Q: What does r²SCAN+rVV10 give for TaSe3 (Pmmn)?
A: The average interband dielectric loss factor ε″ over the 800–2500 nm band is 7.7.

Q: What does r²SCAN give for Hf₂In₄Ga (P4/mbm)?
A: The average interband dielectric loss factor ε″ over the 800–2500 nm band is 39.